DFT results

Within r2SCAN meta-GGA, W3PtC2 (P-6m2) is found to have an atomic volume of 12.1 Å³/atom.
Within r2SCAN meta-GGA, Sr4AgTe5 (P3m1) is found to have an E_form of -1.55 eV/atom.
BeZnSn2As4 (I-4) was studied in r2SCAN meta-GGA, where its atomic volume equals 23.7 Å³/atom.
Gd7Cu16MnO32 (P2) was studied in r2SCAN+U (remark: the magnetic order is undecided), where its maximum local magnetic moment equals 6.90 μ_B, its saturation magnetization equals 0.09 T and its E(lowest non-FM order) − E(FM) equals -7 meV per magnetic atom.
Within r2SCAN meta-GGA, V2CN (P6_3/mmc) (remark: the magnetic order is undecided) is found to have a maximum local magnetic moment of 0.63 μ_B, a saturation magnetization of 0.24 T, an unsigned degree of spin polarisation at EF of 21 % and an E(lowest non-FM order) − E(FM) of 2 meV per magnetic atom.
Within r2SCAN0, PtSi15O32 (C2/m) is found to have a magnetization M of 0.00 Bohr magnetons per atom.
Cs18O4Te3 (P21/m) was studied in r2SCAN+rVV10, where its E_form equals -1.05 eV/atom.
Within r2SCANh, La2IrTa3O12 (P21) is found to have a calculated energy band gap of 2.83 eV.
Within r2SCAN meta-GGA, a Sn2SiSe4(310) slab (Pnma) (remark: perhaps lowered by a distortion) is found to have an E_surf of 0.18 J/m^2.
Within r2SCAN meta-GGA, a CaYSc4O8(010) slab (Pmn2_1) is found to have an electron work function of 3.24 eV.
Within an optimally tuned hybrid (PBE-based), AsPSe3 (P21/c) is found to have an optimally tuned short-range exact-exchange fraction of 27.5 % and a second central moment of the Wannier function used in the tuning procedure of 2.64 Å².
Sc3WRu4 (Im-3m) was studied in r2SCAN meta-GGA, where its magnetization M equals 0.00 Bohr magnetons per atom.
Zn4GeTe5 (P3m1) was studied in a fit to the RPA's screening (on r2SCAN's bands), where its screening parameter equals 1.17 Å⁻¹.
Within the study of doping limits (r2SCAN+rVV10, against HSE06's band edges), CdGaPS (R3m) is found to have a Fermi-level limit for hole doping, measured upward from the top of the valence band of 0.44 eV, an n-type pinning energy below the CBM of -0.01 eV and a lower of the two doping limits, each measured into the gap from its band edge of -0.01 eV.
Within HSE06 hybrid DFT, AlGeSe (R-3m) is found to have a calculated energy band gap of 0.74 eV.
Within r2SCAN+rVV10, HgAl2GeAs4 (Pmn21) is found to have a magnetization M of 0.00 Bohr magnetons per atom.
Ti9SbS16 (P-3m1) was studied in r2SCAN meta-GGA, where its shear modulus equals 35 GPa and its Young's modulus of elasticity equals 88 GPa.
MgCoN (P4_2/mmc) was studied in r2SCAN meta-GGA, where its calculated energy band gap equals 0.00 eV.
Within r2SCAN meta-GGA, W2Au2C (R-3m) is found to have an atomic volume of 14.3 Å³/atom.
NiNbO3 (P-1) was studied in r2SCAN+rVV10, where its magnetization M equals 0.00 Bohr magnetons per atom.
Within r2SCAN+rVV10, CuPt7Sn8Te8 (P1) is found to have an E_form of -0.50 eV/atom.
Within r2SCAN meta-GGA, Mn10AlSi9N20 (P1) is found to have a shear modulus of 96 GPa and a Young's modulus of elasticity of 247 GPa.
Copper in an interstitial position (Cu_i) in Li2HgGeTe4 (I-42m) was studied in r2SCAN+rVV10 (remark: with one Li atom pushed out of its site), where its excess volume of the cell with one added Cu atom over the pristine cell equals 3.6 Å3.
Within r2SCAN+U, NaMnFeO4 (P-1) (remark: the magnetic order is undecided) is found to have a maximum local magnetic moment of 3.92 μ_B, a saturation magnetization of 0.00 T and an E(lowest non-FM order) − E(FM) of -26.9 meV per magnetic atom.
UO2(SeO4) (P2_1/c) was studied in r2SCAN+D4, where its shear modulus equals 23 GPa and its Young's modulus of elasticity equals 54 GPa.
Within r2SCAN meta-GGA, Sr19SiO20 (P2_1) is found to have a shear modulus of 46 GPa and a Young's modulus of elasticity of 116 GPa.
Na17Li3H2(CH3)2(CN2)8 (P1) was studied in r2SCAN+rVV10, where its depth of the in-gap state of the self-trapped hole equals 3.10 eV and its self-trapping energy of the hole polaron equals 1.67 eV.
Within r2SCAN+U+rVV10, CrCl2 (C2/m) is found to have a calculated energy band gap of 1.64 eV.
Mg4CdTe5 (Cm) was studied in HSE06+D3, where its calculated minimum direct energy gap equals 3.07 eV, its calculated fundamental gap including spin–orbit effects equals 2.79 eV, its calculated density equals 4.36 g/cm^3 and its decomposition energy ΔEd (compound minus competing phases) equals 56 meV per atom.
Cu2HfI6 (P-1) was studied in r2SCAN+rVV10, where its E_form equals -0.62 eV/atom.
Within DFT (PBEsol), Cu15BeB16PSe31 (P1) is found to have a calculated density of 5.72 g/cm^3 and a decomposition energy ΔEd (compound minus competing phases) of 53 meV per atom.
AcSCl (Pbca) was studied in r2SCAN+rVV10, where its atomic volume equals 30.6 Å³/atom.